Relaxed structures from a DFT study of Al on Si's site at the C core of the 30° Shockley partial in SiC (F-43m)

They can include metastable forms and reference structures, such as a clean host or a free molecule. Learned potentials proposed many of the starting structures, and made any amorphous part.

Carriers that the clean core traps (288 C and 288 Si atoms, charge +2), relaxed in r2SCAN:
576
Lattice="16.4965 -15.1155 0.7512 15.6266 15.1155 -0.6638 0 0 12.3218" pbc="T T T"
C 9.606 7.227 -0.272
Si 20.336 5.354 -0.161
C 20.321 7.227 -0.17
Si 11.403 7.848 -0.191
Si 22.091 7.861 -0.226
C 11.42 9.749 -0.175
Si 13.271 2.825 -0.087
Si 18.612 2.835 -0.068
C 13.222 4.711 -0.14
C 18.573 4.715 -0.117
Si 15.001 5.338 -0.119
C 14.985 7.225 -0.133
Si 16.764 7.851 -0.129
C 16.769 9.737 -0.108
Si 13.218 10.367 -0.115
Si 18.547 10.363 -0.126
C 18.567 12.247 -0.076
Si 11.668 0.3 0.044
Si 16.94 0.313 0.046
C 16.856 2.198 -0.045
C 13.262 12.263 -0.048
Si 15.067 12.896 -0.027
C 9.975 -0.364 0.116
C 15.182 -0.319 0.059
C 13.504 -2.834 0.168
Si 9.989 -2.252 0.229
Si 20.642 -2.198 0.195
C 22.52 -5.335 0.323
C 24.324 -2.762 0.343
Si 8.253 -4.814 0.364
Si 24.313 -4.699 0.391
C 8.273 -2.995 0.359
C 6.464 -5.394 0.453
Si 4.705 -2.235 0.544
Si 26.157 -2.211 0.616
C 4.733 -0.339 0.655
Si 3.047 0.318 0.738
C 31.676 -0.322 0.836
C 26.324 -0.303 0.861
Si 29.93 0.322 0.879
C 3.235 2.209 0.909
Si 5.059 2.818 0.972
Si 26.557 2.912 1.113
C 5.097 4.711 1.058
Si 24.766 0.517 1.19
C 26.549 4.768 1.159
Si 6.903 5.312 1.191
Si 8.706 7.862 1.243
C 7.367 -0.503 1.257
C 8.785 2.143 1.318
C 24.782 2.31 1.259
C 10.524 4.7 1.33
Si 22.994 5.388 1.292
C 22.987 7.249 1.298
Si 10.565 2.807 1.387
Si 21.258 2.861 1.414
C 15.902 4.711 1.431
C 21.236 4.732 1.373
Si 12.312 5.332 1.383
Si 17.673 5.342 1.421
C 12.302 7.226 1.364
C 17.656 7.224 1.408
Si 14.091 7.85 1.403
Si 19.429 7.853 1.38
C 14.103 9.742 1.425
C 19.429 9.731 1.397
Si 15.891 10.368 1.442
C 14.181 2.195 1.478
C 19.518 2.206 1.479
Si 15.948 2.827 1.481
C 15.93 12.259 1.501
Si 17.72 12.894 1.491
C 12.527 -0.325 1.623
C 17.86 -0.317 1.601
C 23.209 -0.283 1.607
Si 9 0.267 1.571
Si 14.28 0.31 1.589
Si 19.608 0.325 1.579
C 14.401 -12.9 1.682
Si 16.192 -12.269 1.664
C 16.232 -10.38 1.726
Si 18.021 -9.754 1.74
Si 16.223 -4.718 1.741
C 16.179 -2.832 1.694
Si 12.61 -2.209 1.708
Si 17.947 -2.204 1.694
Si 12.701 -9.727 1.771
C 12.693 -7.854 1.793
C 18.034 -7.862 1.765
Si 14.469 -7.227 1.763
Si 19.822 -7.24 1.803
C 14.449 -5.345 1.753
C 19.816 -5.343 1.786
Si 10.889 -4.732 1.815
Si 21.602 -4.718 1.836
C 10.856 -2.853 1.78
C 21.578 -2.814 1.778
Si 7.358 -2.304 1.839
Si 23.363 -2.188 1.821
C 23.414 -7.889 1.922
Si 9.137 -7.244 1.894
C 9.125 -5.38 1.907
C 25.216 -5.335 1.968
Si 5.575 -4.763 2.007
C 5.588 -2.893 2.034
Si 27.021 -4.737 2.104
Si 5.797 0.272 2.111
C 27.053 -2.828 2.169
Si 28.876 -2.22 2.247
C 2.185 -0.327 2.271
Si 0.442 0.316 2.317
C 28.991 -0.317 2.393
Si 27.277 0.364 2.461
C 5.988 2.152 2.503
C 27.378 2.239 2.632
Si 25.667 5.389 2.725
Si 7.816 2.741 2.781
Si 23.872 2.923 2.826
C 7.812 4.661 2.768
C 23.89 4.769 2.814
Si 9.606 5.315 2.843
C 9.606 7.226 2.81
C 13.219 4.707 2.941
Si 20.336 5.357 2.919
C 14.985 7.224 2.947
C 20.323 7.231 2.909
Si 11.401 7.85 2.889
Si 22.092 7.87 2.851
C 11.415 9.754 2.905
C 11.483 2.183 2.97
C 16.857 2.198 3.033
C 22.157 2.233 2.959
Si 13.264 2.819 2.995
Si 18.611 2.836 3.011
C 18.573 4.716 2.962
Si 15 5.336 2.962
Si 16.766 7.852 2.952
C 16.775 9.74 2.972
Si 13.215 10.369 2.965
Si 18.557 10.368 2.954
C 13.252 12.266 3.03
C 18.598 12.258 3.002
C 15.196 -0.32 3.134
C 20.522 -0.31 3.147
Si 11.585 0.301 3.136
Si 16.945 0.313 3.121
Si 22.237 0.369 3.09
Si 15.056 12.896 3.052
C 17.058 -12.904 3.194
Si 13.544 -12.253 3.241
Si 18.858 -12.276 3.208
C 13.513 -2.84 3.247
Si 15.273 -2.205 3.221
C 9.791 -0.344 3.216
C 13.568 -10.371 3.297
C 18.904 -10.385 3.281
Si 20.702 -9.767 3.338
Si 15.353 -9.744 3.276
C 15.356 -7.859 3.3
Si 11.804 -7.232 3.346
Si 17.138 -7.233 3.302
C 11.786 -5.358 3.339
C 17.124 -5.345 3.29
Si 13.554 -4.721 3.294
Si 18.904 -4.722 3.31
C 18.864 -2.83 3.258
Si 9.944 -2.219 3.313
Si 20.636 -2.202 3.28
C 10.032 -7.87 3.406
C 20.72 -7.868 3.357
Si 22.514 -7.25 3.435
C 22.518 -5.337 3.405
C 24.317 -2.769 3.43
C 6.456 -5.376 3.532
Si 8.217 -4.734 3.451
Si 24.311 -4.705 3.476
C 8.18 -2.819 3.45
Si 4.767 -2.243 3.62
Si 26.147 -2.211 3.702
C 4.945 -0.351 3.711
Si 3.146 0.302 3.801
C 26.296 -0.297 3.941
C 31.64 -0.322 3.914
Si 29.9 0.326 3.962
C 3.259 2.197 3.983
Si 5.074 2.807 4.045
C 5.103 4.706 4.131
Si 26.548 2.913 4.209
C 26.546 4.768 4.246
Si 6.906 5.312 4.268
Si 8.707 7.862 4.324
Si 24.752 0.52 4.366
C 8.751 2.125 4.417
C 24.771 2.313 4.354
C 10.517 4.691 4.413
Si 22.989 5.39 4.373
C 12.3 7.223 4.442
C 22.985 7.25 4.37
Si 10.552 2.793 4.474
Si 21.249 2.86 4.504
C 15.903 4.71 4.511
C 21.233 4.732 4.451
Si 12.309 5.328 4.464
Si 17.673 5.341 4.501
C 17.656 7.223 4.488
Si 14.09 7.849 4.483
Si 19.428 7.852 4.461
C 14.103 9.742 4.503
C 19.427 9.728 4.481
Si 15.892 10.368 4.52
C 14.183 2.194 4.555
C 19.51 2.205 4.558
Si 15.949 2.826 4.56
C 15.931 12.26 4.573
Si 17.722 12.895 4.561
Si 16.185 -12.267 4.745
C 12.534 -0.328 4.67
C 17.844 -0.319 4.678
C 23.183 -0.288 4.683
Si 14.284 0.309 4.65
Si 19.588 0.322 4.662
C 14.39 -12.899 4.763
C 16.228 -10.379 4.807
Si 18.018 -9.752 4.821
C 18.031 -7.862 4.846
Si 14.467 -7.228 4.846
C 14.447 -5.346 4.836
Si 16.22 -4.72 4.823
C 10.857 -2.858 4.835
C 16.175 -2.834 4.776
Si 12.61 -2.212 4.775
Si 17.94 -2.205 4.775
Si 8.929 0.26 4.823
Si 12.698 -9.728 4.856
C 12.691 -7.854 4.876
Si 19.82 -7.241 4.884
C 19.813 -5.345 4.867
Si 10.889 -4.736 4.881
Si 21.599 -4.719 4.919
C 21.571 -2.816 4.861
Si 23.354 -2.186 4.909
C 23.415 -7.89 5.001
Si 9.136 -7.247 4.954
C 9.126 -5.385 4.952
C 25.215 -5.335 5.05
Si 5.572 -4.768 5.098
C 5.576 -2.903 5.146
Si 7.337 -2.297 5.1
Si 27.018 -4.731 5.187
C 27.046 -2.818 5.255
Si 28.87 -2.216 5.33
C 2.195 -0.324 5.313
Si 0.446 0.317 5.369
Si 5.721 0.289 5.364
C 28.975 -0.315 5.479
Si 27.251 0.365 5.589
C 5.956 2.176 5.601
C 7.34 -0.491 5.68
C 27.372 2.24 5.721
C 7.807 4.67 5.85
Si 25.657 5.397 5.811
Si 7.798 2.756 5.872
Si 23.864 2.931 5.924
C 23.879 4.783 5.891
Si 9.604 5.317 5.925
C 9.607 7.227 5.89
Si 22.09 7.861 5.931
C 11.5 2.184 6.048
C 22.147 2.227 6.036
C 13.222 4.71 6.021
C 18.572 4.714 6.043
Si 15.001 5.337 6.042
Si 20.335 5.353 6.001
C 14.985 7.224 6.027
C 20.321 7.226 5.99
Si 11.402 7.851 5.968
Si 16.765 7.851 6.032
C 11.418 9.754 5.982
Si 13.218 10.37 6.044
Si 18.547 10.362 6.034
C 16.853 2.196 6.115
Si 13.271 2.824 6.074
Si 18.61 2.834 6.094
C 16.769 9.737 6.052
C 18.567 12.247 6.083
C 13.26 12.266 6.105
Si 15.065 12.897 6.129
C 15.178 -0.32 6.217
C 20.489 -0.309 6.211
Si 11.668 0.299 6.205
Si 16.935 0.311 6.203
Si 22.213 0.35 6.172
C 17.06 -12.905 6.266
Si 13.536 -12.255 6.326
Si 18.862 -12.277 6.282
C 13.502 -2.836 6.328
C 18.856 -2.834 6.337
Si 15.265 -2.205 6.302
C 9.975 -0.364 6.277
C 13.566 -10.373 6.379
C 18.906 -10.386 6.356
Si 20.704 -9.772 6.415
Si 15.35 -9.745 6.358
C 15.355 -7.861 6.381
C 20.721 -7.872 6.436
Si 11.799 -7.226 6.428
Si 17.137 -7.235 6.383
C 11.777 -5.35 6.421
C 17.122 -5.347 6.371
Si 13.548 -4.719 6.375
Si 18.9 -4.723 6.39
Si 9.989 -2.252 6.39
Si 20.624 -2.198 6.358
C 10.023 -7.852 6.487
Si 22.514 -7.251 6.515
C 22.518 -5.339 6.486
Si 8.253 -4.814 6.524
C 8.274 -2.996 6.519
C 24.316 -2.769 6.509
C 6.464 -5.394 6.61
Si 24.311 -4.7 6.557
Si 4.706 -2.235 6.704
Si 26.143 -2.184 6.798
C 4.733 -0.339 6.814
Si 3.047 0.318 6.897
C 31.669 -0.321 6.986
Si 29.922 0.324 7.037
C 26.282 -0.279 7.072
C 3.235 2.209 7.069
Si 5.059 2.818 7.133
C 5.098 4.711 7.219
Si 26.522 2.91 7.295
C 26.544 4.771 7.325
C 7.367 -0.503 7.418
C 24.748 2.352 7.422
Si 6.904 5.313 7.352
Si 8.707 7.864 7.405
C 8.785 2.143 7.479
Si 10.565 2.807 7.548
C 10.525 4.7 7.491
C 21.234 4.732 7.534
Si 12.312 5.332 7.543
Si 22.989 5.398 7.454
C 12.302 7.226 7.522
C 22.984 7.257 7.455
Si 19.43 7.853 7.541
C 14.182 2.195 7.639
C 19.513 2.205 7.642
Si 15.949 2.826 7.643
Si 21.257 2.856 7.583
C 15.903 4.711 7.592
Si 17.674 5.342 7.583
C 17.657 7.224 7.569
Si 14.091 7.851 7.563
C 14.103 9.744 7.584
C 19.429 9.731 7.557
Si 15.891 10.369 7.601
Si 17.72 12.894 7.65
C 23.086 -0.31 7.691
Si 9.001 0.267 7.732
Si 19.589 0.322 7.739
Si 24.719 0.535 7.749
C 15.93 12.26 7.658
C 14.397 -12.9 7.84
Si 16.189 -12.269 7.823
C 12.528 -0.325 7.784
C 17.844 -0.32 7.761
Si 14.281 0.31 7.751
C 16.23 -10.381 7.886
Si 18.02 -9.755 7.901
Si 12.694 -9.729 7.936
C 18.031 -7.865 7.926
Si 14.467 -7.228 7.925
C 14.447 -5.346 7.914
C 19.81 -5.349 7.947
Si 16.22 -4.72 7.902
C 10.856 -2.852 7.941
C 16.174 -2.834 7.855
C 21.556 -2.826 7.937
Si 12.61 -2.209 7.869
Si 17.939 -2.206 7.855
C 12.691 -7.854 7.955
Si 19.819 -7.243 7.964
Si 10.889 -4.732 7.976
Si 21.595 -4.721 7.998
Si 7.359 -2.304 7.999
Si 23.329 -2.171 7.966
C 23.415 -7.889 8.083
Si 9.136 -7.242 8.055
C 9.125 -5.378 8.068
C 25.219 -5.334 8.129
Si 5.575 -4.763 8.167
C 5.589 -2.894 8.194
Si 27.024 -4.732 8.264
C 27.061 -2.829 8.33
Si 5.796 0.272 8.271
Si 28.884 -2.217 8.406
C 2.185 -0.327 8.428
Si 0.442 0.317 8.473
C 29.024 -0.319 8.552
Si 27.303 0.336 8.637
C 5.988 2.151 8.664
C 27.378 2.231 8.793
Si 7.816 2.741 8.942
C 7.812 4.661 8.929
Si 25.663 5.397 8.89
Si 23.885 2.96 8.993
C 23.878 4.804 8.979
Si 9.606 5.315 9.004
C 9.607 7.226 8.97
Si 11.402 7.85 9.049
Si 22.093 7.872 9.014
C 11.483 2.183 9.131
C 22.165 2.229 9.119
C 13.219 4.707 9.102
C 18.574 4.716 9.124
Si 15 5.336 9.123
Si 20.337 5.357 9.081
C 14.985 7.225 9.107
C 20.323 7.232 9.071
Si 16.767 7.853 9.113
C 16.775 9.742 9.132
C 11.419 9.75 9.064
Si 13.217 10.368 9.126
Si 18.557 10.368 9.115
Si 22.219 0.341 9.235
C 16.858 2.198 9.197
Si 13.265 2.819 9.157
Si 18.613 2.835 9.175
C 13.258 12.264 9.19
C 18.597 12.259 9.163
Si 15.06 12.896 9.213
C 15.197 -0.32 9.299
C 20.494 -0.311 9.306
Si 11.586 0.302 9.298
Si 16.946 0.313 9.286
C 17.058 -12.904 9.352
Si 13.536 -12.257 9.401
Si 18.858 -12.276 9.368
C 18.905 -10.384 9.441
Si 15.351 -9.745 9.437
C 13.514 -2.839 9.409
C 18.857 -2.833 9.419
Si 15.273 -2.205 9.383
Si 20.627 -2.2 9.439
C 9.792 -0.344 9.377
C 13.568 -10.372 9.457
Si 20.703 -9.766 9.499
C 15.355 -7.859 9.46
C 20.721 -7.867 9.518
Si 11.805 -7.229 9.508
Si 17.137 -7.234 9.463
C 11.787 -5.355 9.501
C 17.122 -5.346 9.451
Si 13.554 -4.72 9.455
Si 18.901 -4.722 9.47
Si 9.945 -2.219 9.474
C 10.033 -7.862 9.568
Si 22.516 -7.246 9.595
C 22.522 -5.332 9.564
Si 8.218 -4.732 9.612
Si 24.316 -4.689 9.632
C 8.18 -2.818 9.611
C 24.33 -2.749 9.579
C 6.456 -5.374 9.693
Si 4.767 -2.244 9.781
Si 26.179 -2.194 9.871
C 4.944 -0.351 9.871
Si 3.145 0.302 9.961
C 31.657 -0.323 10.075
Si 29.921 0.322 10.123
Si 24.784 0.533 10.131
C 3.259 2.197 10.143
C 26.424 -0.316 10.171
Si 5.073 2.807 10.206
C 5.103 4.707 10.291
Si 26.547 2.916 10.369
C 26.554 4.776 10.405
Si 6.906 5.312 10.428
C 24.788 2.347 10.507
Si 22.991 5.399 10.536
C 22.985 7.258 10.538
Si 8.707 7.864 10.483
C 8.751 2.125 10.578
Si 10.551 2.793 10.635
C 10.517 4.691 10.574
C 21.236 4.734 10.615
Si 12.309 5.327 10.624
C 12.3 7.223 10.603
C 17.656 7.223 10.649
Si 14.09 7.849 10.644
Si 19.429 7.852 10.622
C 19.427 9.729 10.642
C 14.184 2.195 10.717
C 19.517 2.206 10.723
Si 15.95 2.827 10.722
Si 21.261 2.859 10.656
C 15.903 4.711 10.672
Si 17.674 5.342 10.663
C 14.103 9.742 10.665
Si 15.892 10.368 10.681
C 15.931 12.26 10.736
Si 17.722 12.895 10.723
C 12.535 -0.328 10.832
C 17.852 -0.318 10.85
C 23.217 -0.269 10.807
Si 14.285 0.31 10.813
Si 19.598 0.324 10.825
C 14.397 -12.9 10.92
Si 16.187 -12.267 10.904
C 16.177 -2.832 10.939
Si 12.611 -2.211 10.937
Si 17.944 -2.204 10.938
C 16.23 -10.379 10.967
Si 18.019 -9.751 10.981
Si 12.701 -9.725 11.015
C 12.694 -7.851 11.037
C 18.033 -7.86 11.006
Si 14.47 -7.226 11.006
Si 19.822 -7.238 11.044
C 14.449 -5.344 10.997
C 19.817 -5.342 11.027
Si 10.89 -4.734 11.043
Si 16.222 -4.718 10.984
C 10.857 -2.857 10.997
C 21.579 -2.81 11.015
Si 23.364 -2.156 11.047
Si 8.929 0.26 10.984
Si 9.137 -7.243 11.116
C 9.126 -5.381 11.114
Si 21.604 -4.712 11.076
C 23.415 -7.889 11.161
C 25.218 -5.332 11.207
Si 5.572 -4.768 11.26
Si 27.025 -4.739 11.347
C 5.576 -2.902 11.308
Si 7.336 -2.297 11.261
C 27.064 -2.84 11.417
Si 28.886 -2.217 11.493
C 2.198 -0.324 11.476
Si 0.45 0.316 11.534
Si 5.72 0.289 11.525
C 29.024 -0.319 11.652
Si 27.302 0.345 11.698
C 7.34 -0.491 11.841
C 5.955 2.176 11.762
C 27.391 2.232 11.873
Si 7.797 2.756 12.033
Si 23.893 2.929 12.043
C 7.807 4.67 12.01
Si 25.664 5.401 11.965
C 23.888 4.781 12.058
Si 9.604 5.317 12.085
C 11.5 2.185 12.209
C 22.169 2.239 12.198
Si 22.261 0.372 12.291
C 17.061 -12.904 12.428
Si 18.862 -12.276 12.443
C 20.536 -0.306 12.386
Si 13.545 -12.256 12.482
C 13.572 -10.372 12.538
C 18.907 -10.385 12.517
Si 15.354 -9.744 12.518
C 15.358 -7.858 12.541
Si 17.14 -7.232 12.543
C 17.126 -5.344 12.532
Si 13.55 -4.717 12.536
C 18.868 -2.828 12.499
Si 15.268 -2.203 12.464
Si 20.705 -9.771 12.576
C 20.722 -7.87 12.597
C 10.026 -7.85 12.648
Si 11.802 -7.224 12.588
C 11.779 -5.348 12.582
Si 18.906 -4.719 12.55
Si 22.515 -7.25 12.675
